DFT results

| crystal | case | theory | remark | result |
|---|---|---|---|---|
| reaction Rh(C2H4)2(Cp)* → Rh(C2H4)(Cp)* + C2H4* on Rh(111) precovered with 10.2 O per nm² | simulation cell of 1.57 nm² in the surface plane | RPBE//rev-vdW-DF2 | includes a transfer of charge that depends on the cell, and is probably overstated; the reactant is unbound in this method, so this means little | activation barrier relative to the adsorbed reactant 0.49 eV |
| decomposition of SiBrCl2* into SiBrCl* and Cl* over Si/Ti-terminated TiSi2(131) in the C54 phase (lattice constants ordered a < b < c) | - | rev-vdW-DF2 | this method missed its lab check | activation barrier relative to the adsorbed reactant 0.17 eV |
| decomposition of adsorbed Al(N(CH3)2)Cl2 to adsorbed AlCl2 and N(CH3)2 fragments on the Al-terminated (110) surface of γ-TiAl | - | r2SCAN+rVV10//rev-vdW-DF2 | the same calculation in rev-vdW-DF2 missed its lab check; the slab's lower magnetic state isn't used | activation barrier relative to the adsorbed reactant 1.03 eV; transition-state level on the energy profile, with the gas-phase reactant as zero -1.58 eV |
| NH2* → NH* + H* on Ir(111) | - | rev-vdW-DF2 | this method missed its lab check | activation barrier relative to the adsorbed reactant 1.04 eV |
| the reaction Ru(acac)3* → Ru(CH3C(O)CHC(CH2)O)(acac)2* + H* on Ru(0001) precovered with 5.0 O per nm² | 1.59 nm² cell, acac: acetylacetonate | rev-vdW-DF2 | this method missed its lab check on clean surfaces' barriers | activation barrier relative to the adsorbed reactant 0.13 eV; transition-state energy relative to that on the clean surface, both referenced to the gas phase 0.57 eV |
| dissociation of H from adsorbed SiH2OC(CH3)(CHC(CH3)(O)), leaving SiHOC(CH3)(CHC(CH3)(O))* with H* also adsorbed, on the Co/Si-terminated (100) facet of CoSi | - | rev-vdW-DF2 | this method missed its lab check; the top lies below the separated reactants or products | activation barrier relative to the adsorbed reactant 0.28 eV |
| the reaction Ir(Cp)* → Ir* + (Cp)* on Si-terminated IrSi(011) (axes b < a < c) | - | RPBE//rev-vdW-DF2 | a much lower path may exist; DFT didn't follow the whole path | activation barrier relative to the adsorbed reactant 2.22 eV |
| N(CH3)2(a) → CH3NCH2(a) + H(a) on NiSi(111)-Ni/Si | - | r2SCAN+rVV10//rev-vdW-DF2 | the same calculation in rev-vdW-DF2 missed its lab check | activation barrier relative to the adsorbed reactant 0.93 eV |
| BHBr2* → BHBr* + Br* on Mo(111) | - | optB88-vdW//rev-vdW-DF2 | the same calculation in rev-vdW-DF2 missed its lab check; a reactant or product has no intact minimum; further bonds break past the saddle | activation barrier relative to the adsorbed reactant 0.06 eV; transition-state level on the energy profile, with the gas-phase reactant as zero -2.84 eV |
| SiCl2I* → SiCl2* + I* on the Si-terminated NbSi2(10-12) surface | - | optB88-vdW//rev-vdW-DF2 | the same calculation in rev-vdW-DF2 missed its lab check | activation barrier relative to the adsorbed reactant 0.08 eV |
| elementary step CCC* → C2* + C* on the silicon-terminated (011) surface of PtSi (indexed with b < a < c) | - | optB88-vdW//rev-vdW-DF2 | the same calculation in rev-vdW-DF2 missed its lab check; the surface itself rearranges; the barrier may be too low, as DFT didn't follow the whole path | activation barrier relative to the adsorbed reactant 2.62 eV |
| splitting of C2H2* into 2 CH* on the silicon-terminated (210) plane of TiSi (b the shortest axis, a the longest) | - | optB88-vdW//rev-vdW-DF2 | the same calculation in rev-vdW-DF2 missed its lab check | activation barrier relative to the adsorbed reactant 1.33 eV; transition-state level on the energy profile, with the gas-phase reactant as zero -1.13 eV |